First-principles data

Q: What does learned potential, on a structure that it relaxed and DFT didn't give for the (01$\bar{1}$2) facet of tistarite (titanium(III) oxide)?
A: The ML-potential ΔE$_{ads}$(OH) on the ML-relaxed, not DFT-relaxed, structure is -1.18 eV.